Relaxed structures from a DFT study of these cases:
- an O vacancy with added N near the interface of amorphous Al2O3 on β-Ga2O3(-201)
- an O vacancy near the interface of amorphous Al2O3 on β-Ga2O3(-201)

They can include metastable forms and reference structures, such as a clean host or a free molecule. Learned potentials proposed many of the starting structures, and made any amorphous part.

A periodic cell (Al48Ga60NO161, charge +1), relaxed in HSE06:
270
Lattice="10.5862 0 0 0.3246 10.5813 0 0 0 25.3893" pbc="T T T"
Al 6.686 2.822 0.021
Ga 5.917 8.656 0.13
Ga 3.623 6.669 0.245
Ga 7.701 0.123 0.33
Ga 9.775 2.387 0.288
Ga 1.629 4.276 0.41
O 3.317 4.874 0.83
O 5.4 6.934 0.787
O 9.443 0.586 1.033
O 0.895 2.724 1.041
O 7.535 9.082 1.033
O 0.381 5.59 1.08
O 4.721 9.99 1.077
O 6.115 4.051 1.234
O 8.362 6.188 1.169
O 6.622 1.452 1.276
O 3.841 1.929 1.25
O 2.559 7.741 1.275
O 10.428 8.583 1.295
O 1.761 10.49 1.292
O 8.711 3.466 1.418
Ga 4.255 3.803 2.128
Ga 6.378 5.93 2.088
Ga 1.987 1.651 2.205
Ga 0.988 7.241 2.245
Ga 8.631 8.065 2.19
Ga 3.14 9.32 2.172
Ga 4.984 0.826 2.458
Ga 9.315 5.007 2.492
Ga 7.228 2.959 2.585
Ga 10.765 10.155 2.573
O 2.678 3.244 3.144
O 4.859 5.35 3.151
O 7.058 7.405 3.159
O 3.241 0.412 3.293
O 9.844 6.774 3.262
O 0.533 1.122 3.424
O 5.453 2.548 3.359
O 7.605 4.701 3.392
O 2.022 6.074 3.426
O 4.239 8.22 3.403
O 1.43 8.886 3.387
O 9.192 9.518 3.406
O 6.4 10.287 3.504
O 8.282 1.8 3.616
O 10.463 3.969 3.556
Ga 3.718 6.546 3.985
Ga 5.926 8.574 4.031
Ga 1.595 4.407 4.07
Ga 7.735 0.138 4.164
Ga 9.965 2.307 4.162
Ga 9.726 6.909 5.149
Ga 3.155 0.537 5.167
Ga 5.343 2.666 5.233
Ga 1.343 8.985 5.239
Ga 7.529 4.8 5.258
O 4.861 0.969 5.706
O 7.05 3.099 5.744
O 9.244 5.229 5.722
O 0.827 7.304 5.725
O 3.035 9.443 5.733
O 1.464 4.511 5.931
O 3.633 6.631 5.876
O 8.576 8.082 5.948
O 5.827 8.73 5.903
O 7.652 0.278 5.999
O 2.025 1.736 5.959
O 9.845 2.414 6.002
O 4.193 3.865 5.954
O 6.373 5.989 5.967
O 10.76 10.192 5.978
Ga 0.474 1.155 6.992
Ga 8.078 2.047 7.028
Ga 2.646 3.274 6.979
Ga 10.263 4.165 7
Ga 4.817 5.407 6.964
Ga 1.868 6.26 6.966
Ga 7.022 7.516 6.973
Ga 4.062 8.376 6.956
Ga 9.204 9.61 6.991
Ga 6.223 10.502 6.986
O 2.491 7.807 7.949
O 9.288 0.798 8.006
O 6.508 1.472 7.99
O 0.893 2.922 7.996
O 8.696 3.602 8
O 3.076 5.046 7.991
O 0.316 5.689 7.991
O 5.247 7.149 7.985
O 7.43 9.249 7.994
O 4.677 9.919 7.967
O 1.518 0.081 8.21
O 3.699 2.206 8.2
O 5.87 4.335 8.211
O 8.063 6.44 8.212
O 10.246 8.54 8.213
Ga 3.21 0.528 8.767
Ga 5.373 2.666 8.797
Ga 7.55 4.783 8.812
Ga 9.752 6.87 8.798
Ga 1.353 8.982 8.776
Ga 9.194 0.907 9.87
Ga 0.789 3.041 9.864
Ga 2.978 5.149 9.867
Ga 5.17 7.25 9.857
Ga 7.346 9.358 9.865
O 0.308 1.352 10.4
O 2.493 3.463 10.4
O 4.673 5.579 10.43
O 6.863 7.678 10.42
O 9.039 9.803 10.41
O 3.121 0.634 10.624
O 8.037 2.107 10.637
O 10.216 4.233 10.634
O 4.005 8.433 10.623
O 1.254 9.087 10.632
O 6.187 10.565 10.617
O 5.292 2.767 10.656
O 7.471 4.89 10.675
O 1.828 6.333 10.669
O 9.667 6.985 10.661
Ga 1.353 0.275 11.629
Ga 6.48 1.523 11.645
Ga 4.641 9.977 11.622
Ga 3.533 2.406 11.669
Ga 8.667 3.652 11.657
Ga 5.698 4.526 11.716
Ga 0.258 5.759 11.684
Ga 7.891 6.626 11.719
Ga 2.457 7.866 11.661
Ga 10.085 8.731 11.668
O 1.983 1.805 12.629
O 10.702 10.287 12.618
O 4.736 1.168 12.717
O 6.931 3.295 12.737
O 4.126 3.955 12.66
O 6.322 6.065 12.7
O 8.524 8.174 12.655
O 2.879 9.605 12.661
O 7.519 0.445 12.839
O 9.712 2.578 12.833
O 9.121 5.408 12.778
O 0.687 7.53 12.78
O 5.678 8.905 12.834
O 1.298 4.672 12.852
O 3.465 6.837 12.952
Ga 9.217 0.899 13.342
Ga 0.822 2.994 13.385
Ga 7.362 9.348 13.403
Ga 2.965 5.143 13.454
Ga 5.162 7.264 13.468
Al 2.814 9.713 14.428
Al 4.688 1.196 14.52
Al 6.901 3.369 14.533
Al 9.161 5.47 14.602
Al 0.582 7.622 14.592
O 4.467 10.139 14.943
O 6.317 1.748 15.006
O 1.314 0.21 15.146
O 8.559 3.849 15.092
O 0.212 5.956 15.115
O 2.189 8.214 15.145
O 9.103 0.967 15.18
O 0.754 2.87 15.209
O 5.688 4.519 15.217
O 7.28 9.474 15.245
O 2.89 5.013 15.261
O 8.041 6.656 15.321
O 5.361 7.357 15.312
O 3.547 2.29 15.364
O 10.01 8.731 15.39
Al 6.462 6.059 15.926
Al 1.877 1.679 15.996
Al 7.332 0.639 16.094
Al 4.088 3.881 16.099
Al 9.677 2.694 16.201
Al 5.591 9.034 16.16
Al 10.518 10.328 16.162
Al 1.399 5.145 16.444
Al 8.487 8.274 16.415
Al 2.375 8.291 16.94
O 5.676 0.102 17.061
O 0.138 1.337 17.115
O 8.012 2.196 17.1
O 10.533 4.143 17.17
O 8.757 10.168 17.208
O 1.539 6.772 17.337
O 6.78 8.051 17.33
O 3.979 9.023 17.257
O 6.961 5.226 17.397
O 2.632 1.006 17.538
O 2.717 4.2 17.45
O 1.063 9.414 17.453
O 5.144 3.487 17.66
O 9.334 7.173 17.703
Al 4.121 0.115 17.905
Al 7.015 3.383 18.074
Al 1.109 0.386 18.266
Al 8.238 5.926 18.361
Al 3.887 4.105 18.724
Al 0.357 7.405 18.654
Al 7.846 0.556 18.768
Al 10.267 4.082 18.896
O 8.512 4.237 18.971
Al 6.673 8.266 19.098
O 6.662 1.917 19.193
O 10.743 5.727 19.532
O 4.404 0.412 19.66
O 4.287 5.513 19.71
O 7.505 6.786 19.729
O 2.166 7.841 19.659
O 4.973 8.313 19.723
O 7.6 9.633 19.662
O 9.214 0.673 19.832
O 0.548 2.856 19.821
O 1.23 0.125 19.936
O 10.349 8.549 19.913
O 3.579 2.938 20.018
Al 3.686 7.13 20.131
Al 5.252 2.013 20.288
Al 10.613 1.243 20.841
Al 2.006 3.061 20.8
Al 1.279 9.058 20.833
Al 9.101 9.607 20.809
Al 4.444 9.687 20.795
O 5.906 3.642 21.123
Al 0.398 5.837 21.262
Al 5.104 5.242 21.395
Al 8.028 6.493 21.391
O 1.716 4.658 21.651
O 9.308 5.242 21.829
O 4.164 6.812 21.827
O 2.951 9.399 21.774
O 1.662 1.808 21.926
O 8.649 8.044 21.912
O 10.624 10.23 21.884
O 5.336 1.391 22.002
O 0.931 7.325 22.005
O 9.637 2.224 22.146
O 5.582 9.277 22.082
O 7.835 0.008 22.229
O 6.488 6.168 22.153
Al 6.196 0.022 22.735
Al 5.529 2.996 22.793
O 4.318 4.369 22.815
Al 5.51 7.62 22.837
Al 9.14 3.734 22.854
Al 9.282 0.678 23.118
Al 2.667 4.762 23.172
O 7.518 3.179 23.599
Al 8.614 8.318 23.649
Al 3.097 9.414 23.559
Al 1.738 1.722 23.654
Al 0.978 7.392 23.732
O 6.916 7.979 24.002
O 3.054 0.534 24.105
O 2.043 3.415 24.135
O 2.193 6.144 24.209
O 9.86 7.11 24.244
O 4.276 8.178 24.196
O 0.224 1.034 24.295
O 1.502 8.981 24.253
N 8.165 1.993 24.427
O 9.831 4.262 24.402
O 9.321 9.807 24.362
O 5.246 2.442 24.463
O 6.25 10.531 24.512
Al 4.454 0.944 25.182
Al 9.579 5.749 25.321
Al 0.411 10.02 25.363

A periodic cell (Al48Ga60NO161, net moment 1 μB), relaxed in HSE06:
270
Lattice="10.5862 0 0 0.3246 10.5813 0 0 0 25.3893" pbc="T T T"
Ga 5.955 8.663 0.112
Ga 3.666 6.656 0.224
Ga 9.853 2.326 0.319
Ga 7.764 0.13 0.354
Ga 1.679 4.249 0.419
O 3.366 4.856 0.821
O 5.438 6.935 0.78
O 7.582 9.075 1.021
O 9.54 0.499 1.109
O 0.967 2.687 1.056
O 0.407 5.541 1.075
O 4.751 9.959 1.093
O 3.867 1.911 1.24
O 6.194 4.025 1.173
O 8.389 6.158 1.177
O 6.628 1.436 1.273
O 2.606 7.699 1.29
O 10.476 8.514 1.315
O 1.821 10.44 1.311
O 8.831 3.426 1.47
Ga 6.442 5.899 2.039
Ga 4.32 3.77 2.096
Ga 2.051 1.616 2.215
Ga 1.03 7.202 2.246
Ga 8.675 8.04 2.178
Ga 3.197 9.289 2.163
Ga 5.051 0.805 2.422
Ga 7.269 2.916 2.489
Ga 9.368 4.972 2.505
Ga 10.819 10.122 2.595
O 4.917 5.325 3.124
O 2.74 3.221 3.152
O 7.103 7.382 3.15
O 3.296 0.395 3.295
O 5.491 2.54 3.338
O 9.885 6.734 3.27
O 0.59 1.094 3.45
O 7.643 4.664 3.375
O 2.065 6.045 3.436
O 4.277 8.199 3.418
O 1.471 8.851 3.403
O 9.237 9.477 3.429
O 6.438 10.268 3.514
O 8.307 1.783 3.612
O 10.515 3.95 3.592
Ga 3.772 6.512 3.962
Ga 5.973 8.55 4.018
Ga 9.995 2.281 4.146
Ga 1.653 4.372 4.074
Ga 7.777 0.117 4.154
Ga 9.755 6.888 5.144
Ga 3.191 0.524 5.155
Ga 5.376 2.654 5.199
Ga 7.555 4.777 5.224
Ga 1.377 8.963 5.243
O 4.891 0.965 5.713
O 9.261 5.215 5.732
O 0.851 7.287 5.74
O 3.064 9.436 5.745
O 7.07 3.089 5.755
O 1.5 4.494 5.94
O 3.668 6.611 5.869
O 5.861 8.713 5.901
O 7.683 0.261 5.996
O 2.062 1.717 5.968
O 9.871 2.394 5.998
O 4.226 3.844 5.954
O 6.409 5.967 5.965
O 8.61 8.06 5.958
O 10.794 10.17 5.989
Ga 4.095 8.359 6.944
Ga 0.502 1.14 6.986
Ga 8.104 2.033 7.016
Ga 2.678 3.257 6.977
Ga 10.289 4.148 6.99
Ga 4.849 5.39 6.953
Ga 1.899 6.24 6.96
Ga 7.051 7.498 6.966
Ga 9.231 9.596 6.988
Ga 6.253 10.49 6.975
O 9.312 0.785 8.006
O 6.539 1.455 7.998
O 0.917 2.909 7.996
O 8.726 3.583 8.007
O 3.104 5.033 7.993
O 0.344 5.671 7.997
O 5.273 7.135 7.982
O 2.522 7.791 7.951
O 7.455 9.237 7.994
O 4.708 9.903 7.97
O 1.541 0.07 8.219
O 3.722 2.196 8.211
O 5.892 4.326 8.218
O 8.085 6.43 8.221
O 10.27 8.529 8.222
Ga 3.237 0.513 8.763
Ga 5.402 2.652 8.792
Ga 7.576 4.768 8.806
Ga 9.777 6.856 8.794
Ga 1.38 8.969 8.773
Ga 5.179 7.251 9.85
Ga 9.203 0.908 9.864
Ga 0.797 3.042 9.857
Ga 2.989 5.15 9.863
Ga 7.355 9.361 9.858
O 0.314 1.355 10.403
O 2.498 3.467 10.402
O 4.68 5.584 10.433
O 6.869 7.683 10.422
O 9.045 9.806 10.412
O 3.13 0.633 10.624
O 8.047 2.107 10.639
O 10.225 4.233 10.636
O 4.016 8.434 10.626
O 1.265 9.087 10.632
O 6.196 10.566 10.618
O 5.302 2.767 10.655
O 7.481 4.89 10.673
O 1.838 6.334 10.672
O 9.677 6.987 10.66
Ga 1.359 0.278 11.627
Ga 6.487 1.525 11.647
Ga 4.648 9.981 11.625
Ga 3.539 2.409 11.664
Ga 8.673 3.654 11.657
Ga 5.705 4.528 11.712
Ga 0.265 5.763 11.685
Ga 7.896 6.63 11.712
Ga 2.462 7.871 11.664
Ga 10.091 8.734 11.666
O 1.987 1.812 12.628
O 10.707 10.291 12.618
O 4.736 1.172 12.715
O 6.934 3.298 12.737
O 4.129 3.961 12.657
O 6.326 6.07 12.698
O 8.528 8.179 12.656
O 2.88 9.61 12.666
O 7.524 0.447 12.84
O 9.717 2.58 12.834
O 9.125 5.418 12.772
O 0.688 7.538 12.786
O 5.686 8.912 12.837
O 1.302 4.678 12.855
O 3.468 6.845 12.954
Ga 9.222 0.902 13.347
Ga 0.825 3 13.388
Ga 7.37 9.353 13.414
Ga 2.97 5.149 13.455
Ga 5.166 7.272 13.465
Al 2.801 9.728 14.435
Al 4.676 1.205 14.52
Al 6.896 3.376 14.536
Al 9.151 5.491 14.595
Al 0.569 7.64 14.6
O 4.456 10.148 14.939
O 6.304 1.755 14.998
O 1.304 0.238 15.141
O 8.555 3.871 15.071
O 0.199 5.972 15.114
O 9.095 0.975 15.183
O 0.746 2.9 15.214
O 5.677 4.525 15.21
O 2.17 8.234 15.158
O 2.886 5.035 15.262
O 8.027 6.672 15.315
O 5.354 7.369 15.309
O 7.275 9.487 15.255
O 3.535 2.302 15.36
O 9.994 8.752 15.4
Al 6.449 6.065 15.916
Al 1.864 1.704 16.004
Al 7.317 0.67 16.112
Al 4.071 3.892 16.102
Al 9.655 2.725 16.205
Al 5.576 9.049 16.164
Al 10.509 10.352 16.169
Al 1.377 5.155 16.446
Al 8.469 8.29 16.426
Al 2.346 8.31 16.962
O 5.649 0.12 17.055
O 0.119 1.368 17.118
O 7.984 2.255 17.054
O 10.502 4.166 17.179
O 8.728 10.202 17.233
O 1.512 6.783 17.342
O 6.762 8.074 17.336
O 3.958 9.04 17.254
O 2.676 4.186 17.433
O 6.939 5.243 17.388
O 1.047 9.455 17.447
O 2.613 1.025 17.541
O 5.109 3.511 17.665
O 9.318 7.185 17.704
Al 4.1 0.129 17.91
Al 6.987 3.395 18.077
Al 1.086 0.421 18.278
Al 8.216 5.936 18.355
Al 3.833 4.111 18.727
Al 0.336 7.405 18.687
Al 7.804 0.525 18.817
Al 10.227 4.094 18.909
O 8.476 4.247 18.967
Al 6.641 8.26 19.109
O 6.638 1.905 19.16
O 10.708 5.733 19.554
O 2.12 7.89 19.624
O 4.378 0.43 19.66
O 4.191 5.551 19.672
O 7.485 6.789 19.718
O 4.938 8.33 19.712
O 7.561 9.619 19.701
O 1.178 0.162 19.946
O 9.153 0.675 19.887
O 0.473 2.863 19.85
O 10.317 8.571 19.916
O 3.5 2.929 19.995
Al 3.624 7.166 20.12
Al 5.228 2.05 20.274
Al 1.949 3.056 20.808
Al 1.245 9.092 20.834
Al 4.426 9.702 20.793
Al 10.542 1.259 20.896
Al 9.073 9.591 20.859
O 5.818 3.697 20.98
Al 5.041 5.28 21.345
Al 0.332 5.801 21.302
Al 7.996 6.472 21.388
O 1.676 4.644 21.661
O 9.248 5.215 21.835
O 4.109 6.848 21.803
O 2.927 9.409 21.759
O 1.591 1.811 21.941
O 8.653 8.009 21.91
O 10.616 10.22 21.904
O 5.415 1.45 21.972
O 0.912 7.298 22
O 6.423 6.215 22.082
O 5.553 9.306 22.084
O 9.523 2.198 22.236
O 8.163 10.522 22.315
Al 6.18 0.049 22.745
Al 5.604 3.103 22.761
O 4.298 4.393 22.768
Al 5.495 7.63 22.82
Al 8.918 3.717 22.912
Al 9.297 0.62 23.214
Al 2.655 4.743 23.163
O 7.209 3.634 23.494
Al 3.109 9.393 23.55
Al 1.755 1.7 23.663
Al 0.98 7.355 23.73
Al 8.631 8.279 23.653
O 6.922 7.957 23.983
O 3.072 0.511 24.089
O 2.061 3.394 24.139
O 2.197 6.114 24.213
O 9.867 7.038 24.237
O 4.278 8.147 24.185
O 0.285 0.973 24.328
O 1.538 8.928 24.263
O 5.242 2.409 24.411
O 9.768 4.183 24.416
O 9.423 9.697 24.385
O 6.211 10.489 24.505
N 8.278 1.734 24.653
Al 4.482 0.952 25.154
Al 6.764 2.87 25.193
Al 9.586 5.679 25.319
Al 0.459 9.954 25.384

A periodic cell (Al48Ga60NO161, charge -1), relaxed in HSE06:
270
Lattice="10.5862 0 0 0.3246 10.5813 0 0 0 25.3893" pbc="T T T"
Ga 5.986 8.7 0.106
Ga 3.684 6.648 0.205
Ga 9.81 2.243 0.338
Ga 7.848 0.206 0.415
Ga 1.675 4.211 0.437
O 3.37 4.84 0.805
O 5.458 6.942 0.758
O 7.624 9.11 1.002
O 0.956 2.651 1.061
O 6.232 4.005 1.129
O 0.414 5.517 1.075
O 4.769 9.93 1.123
O 9.637 0.42 1.197
O 3.87 1.907 1.227
O 8.399 6.149 1.171
O 2.632 7.665 1.303
O 10.496 8.454 1.324
O 1.875 10.409 1.322
O 6.606 1.378 1.358
O 8.868 3.4 1.51
Ga 6.463 5.883 1.997
Ga 4.34 3.746 2.068
Ga 2.063 1.588 2.204
Ga 1.043 7.167 2.237
Ga 8.693 8.039 2.155
Ga 3.23 9.265 2.15
Ga 5.076 0.777 2.415
Ga 7.267 2.887 2.447
Ga 9.377 4.948 2.506
Ga 10.854 10.089 2.62
O 2.748 3.208 3.141
O 4.931 5.315 3.093
O 7.117 7.373 3.129
O 3.324 0.389 3.3
O 5.485 2.549 3.34
O 9.895 6.7 3.276
O 7.644 4.649 3.368
O 2.072 6.025 3.448
O 4.286 8.184 3.438
O 1.49 8.819 3.415
O 0.63 1.067 3.49
O 9.259 9.436 3.46
O 8.311 1.769 3.625
O 10.524 3.937 3.618
O 6.442 10.249 3.558
Ga 3.786 6.489 3.944
Ga 5.99 8.525 4.014
Ga 7.796 0.095 4.146
Ga 10.006 2.258 4.131
Ga 1.666 4.347 4.071
Ga 3.202 0.517 5.146
Ga 9.761 6.874 5.133
Ga 5.383 2.646 5.186
Ga 7.561 4.761 5.206
Ga 1.39 8.947 5.245
O 4.893 0.966 5.735
O 9.259 5.208 5.747
O 7.07 3.084 5.77
O 0.851 7.278 5.756
O 3.07 9.435 5.761
O 1.509 4.481 5.945
O 3.676 6.596 5.867
O 5.869 8.695 5.908
O 7.695 0.248 6.001
O 2.078 1.704 5.984
O 9.88 2.38 5.997
O 4.236 3.832 5.963
O 6.419 5.951 5.969
O 8.62 8.041 5.971
O 10.808 10.151 6.005
Ga 4.857 5.379 6.949
Ga 4.107 8.347 6.936
Ga 0.51 1.13 6.981
Ga 8.114 2.02 7.007
Ga 2.687 3.246 6.979
Ga 10.295 4.135 6.981
Ga 1.908 6.227 6.955
Ga 7.059 7.484 6.965
Ga 9.238 9.583 6.987
Ga 6.262 10.479 6.969
O 9.32 0.776 8.01
O 6.553 1.44 8.009
O 0.922 2.9 8
O 8.736 3.567 8.016
O 3.111 5.026 7.998
O 0.352 5.656 8.005
O 5.279 7.123 7.986
O 2.531 7.779 7.956
O 7.461 9.227 7.998
O 4.72 9.89 7.98
O 1.545 0.065 8.231
O 3.727 2.191 8.227
O 5.895 4.319 8.229
O 8.087 6.423 8.234
O 10.273 8.523 8.235
Ga 3.246 0.502 8.76
Ga 5.412 2.641 8.789
Ga 7.584 4.755 8.803
Ga 9.784 6.844 8.791
Ga 1.387 8.959 8.77
Ga 5.178 7.25 9.847
Ga 9.201 0.909 9.861
Ga 0.795 3.042 9.854
Ga 2.988 5.15 9.862
Ga 7.354 9.362 9.856
O 0.309 1.359 10.411
O 2.493 3.471 10.41
O 4.676 5.587 10.441
O 6.865 7.686 10.429
O 9.041 9.81 10.42
O 3.13 0.631 10.626
O 8.047 2.105 10.645
O 10.225 4.233 10.642
O 4.016 8.432 10.632
O 1.265 9.086 10.634
O 6.195 10.565 10.624
O 5.303 2.767 10.658
O 7.48 4.888 10.675
O 1.838 6.334 10.678
O 9.677 6.987 10.662
Ga 1.358 0.279 11.625
Ga 6.486 1.525 11.65
Ga 4.646 9.982 11.628
Ga 3.538 2.409 11.661
Ga 8.671 3.654 11.659
Ga 5.705 4.528 11.711
Ga 0.263 5.764 11.687
Ga 7.895 6.632 11.71
Ga 2.46 7.873 11.667
Ga 10.089 8.735 11.665
O 1.985 1.813 12.629
O 10.705 10.292 12.62
O 4.733 1.174 12.717
O 6.933 3.301 12.741
O 4.127 3.961 12.659
O 6.325 6.072 12.7
O 8.526 8.181 12.659
O 2.876 9.612 12.67
O 7.521 0.449 12.844
O 9.715 2.582 12.837
O 9.123 5.423 12.772
O 0.685 7.543 12.791
O 5.685 8.915 12.841
O 1.299 4.681 12.859
O 3.466 6.848 12.959
Ga 9.22 0.903 13.349
Ga 0.824 3.002 13.389
Ga 7.369 9.355 13.42
Ga 2.968 5.152 13.456
Ga 5.165 7.274 13.468
Al 2.791 9.737 14.44
Al 4.667 1.212 14.522
Al 6.892 3.384 14.541
Al 9.144 5.504 14.594
Al 0.56 7.652 14.606
O 4.447 10.156 14.935
O 6.295 1.763 14.994
O 1.295 0.254 15.136
O 8.552 3.885 15.065
O 0.191 5.983 15.113
O 9.086 0.982 15.183
O 0.739 2.914 15.214
O 5.672 4.534 15.212
O 2.159 8.247 15.165
O 2.882 5.045 15.262
O 8.018 6.682 15.314
O 5.347 7.376 15.311
O 7.266 9.495 15.258
O 3.527 2.311 15.36
O 9.983 8.764 15.403
Al 6.443 6.075 15.921
Al 1.852 1.715 16.008
Al 7.304 0.686 16.119
Al 4.062 3.9 16.107
Al 9.645 2.743 16.207
Al 5.566 9.058 16.167
Al 10.498 10.366 16.174
Al 1.367 5.166 16.449
Al 8.458 8.303 16.435
O 5.631 0.133 17.046
O 7.968 2.282 17.034
Al 2.329 8.326 16.976
O 0.106 1.386 17.114
O 10.492 4.18 17.179
O 3.945 9.052 17.247
O 8.714 10.218 17.236
O 1.496 6.795 17.339
O 6.752 8.088 17.34
O 2.665 4.193 17.427
O 6.931 5.256 17.392
O 1.034 9.481 17.443
O 2.598 1.036 17.54
O 5.097 3.525 17.665
O 9.307 7.195 17.703
Al 4.084 0.139 17.909
Al 6.979 3.405 18.082
Al 1.066 0.445 18.29
Al 8.21 5.945 18.363
Al 3.817 4.124 18.73
Al 0.327 7.414 18.701
Al 7.795 0.52 18.835
Al 10.221 4.103 18.914
O 8.468 4.252 18.961
O 6.63 1.906 19.146
Al 6.63 8.265 19.119
O 10.698 5.744 19.554
O 2.103 7.916 19.602
O 4.367 0.443 19.651
O 4.16 5.577 19.652
O 7.479 6.798 19.719
O 4.921 8.348 19.696
O 7.551 9.622 19.707
O 0.469 2.867 19.836
O 9.149 0.684 19.883
O 10.304 8.584 19.913
O 1.172 0.175 19.95
O 3.474 2.934 19.982
Al 3.602 7.191 20.114
Al 5.213 2.065 20.258
Al 1.931 3.063 20.811
Al 1.226 9.114 20.846
Al 4.418 9.717 20.791
Al 10.523 1.262 20.922
O 5.784 3.726 20.924
Al 9.069 9.6 20.886
Al 5.017 5.309 21.328
Al 0.309 5.81 21.31
Al 7.986 6.48 21.399
O 1.653 4.65 21.66
O 9.233 5.221 21.821
O 4.092 6.873 21.787
O 2.921 9.422 21.756
O 5.418 1.476 21.948
O 1.581 1.82 21.943
O 8.657 8.011 21.912
O 10.603 10.228 21.902
O 0.91 7.31 21.99
O 6.397 6.246 22.058
O 5.553 9.323 22.066
O 9.514 2.213 22.214
O 8.149 10.517 22.318
Al 5.593 3.139 22.728
O 4.269 4.403 22.732
Al 6.168 0.072 22.752
Al 5.493 7.654 22.817
Al 8.88 3.708 22.921
Al 2.633 4.746 23.162
Al 9.226 0.682 23.27
O 7.155 3.761 23.416
Al 3.12 9.406 23.552
Al 1.737 1.703 23.668
Al 0.986 7.367 23.724
Al 8.646 8.3 23.658
O 6.931 7.974 23.971
O 3.065 0.53 24.085
O 2.05 3.397 24.14
O 2.204 6.126 24.2
O 9.878 7.039 24.23
O 4.278 8.147 24.171
O 0.288 0.969 24.34
O 1.563 8.926 24.269
O 5.264 2.429 24.381
O 9.735 4.2 24.4
O 9.478 9.684 24.376
O 6.127 10.481 24.48
N 8.264 1.695 24.684
Al 4.488 0.988 25.131
Al 6.841 2.897 25.056
Al 9.596 5.68 25.309
Al 0.474 9.945 25.386
